r²SCAN run on Pd2AuBi4 (R-3m) finished: atomic volume = 25.1 Å³/atom